Computed values

According to a mean-field microkinetic model on RPBE//rev-vdW-DF2 (worse than guessing on published processes), thermal-mode ALD W on W(110) (precursor: WOF4, co-reactant: (CH3)2NNH2) (doses: 10 Pa for 2 s then 100 Pa for 10 s, with 5 s purges) (remark: this model missed its lab check; saturation is unsure, as dense layers rebuild the surface; no growth of W, with solid C favoured; that may be false, as this functional puts deposition too far uphill) has a net W growth per cycle (100 °C) of 0.00 atoms/nm², a net W growth per cycle (200 °C) of 0.00 atoms/nm² and a net W growth per cycle (300 °C) of 0.00 atoms/nm².